Simulation summary

HSE run on Nb2NiOsSn2 [I-42d] finished: theoretical direct gap Eg^dir = 0.91 eV, theoretical band gap including spin-orbit coupling = 0.57 eV, theoretical minimum direct band gap with spin-orbit coupling = 0.89 eV
HSE run on Ca4SbNSe [Cmcm] finished: theoretical direct gap Eg^dir = 1.90 eV, theoretical band gap including spin-orbit coupling = 1.44 eV, theoretical minimum direct band gap with spin-orbit coupling = 1.85 eV
HSE run on CaCr2O6 [C2/m] finished: theoretical direct gap Eg^dir = 2.80 eV
r²SCAN run on RbAgF4 [I4/mcm] finished: theoretical direct gap Eg^dir = 2.40 eV
HSE run on CsK4I5 [Immm] finished: theoretical direct gap Eg^dir = 4.94 eV, theoretical band gap including spin-orbit coupling = 4.60 eV, theoretical minimum direct band gap with spin-orbit coupling = 4.60 eV
HSE run on CaInTaO5 [C2/c] finished: theoretical direct gap Eg^dir = 4.55 eV, theoretical band gap including spin-orbit coupling = 4.31 eV, theoretical minimum direct band gap with spin-orbit coupling = 4.56 eV
HSE run on Cs2AgCdCl5 [Cmc21] finished: theoretical direct gap Eg^dir = 3.89 eV, theoretical band gap including spin-orbit coupling = 3.83 eV
HSE run on Bi2CuPaS6 [R3] finished: theoretical direct gap Eg^dir = 2.35 eV, theoretical band gap including spin-orbit coupling = 1.41 eV, theoretical minimum direct band gap with spin-orbit coupling = 1.52 eV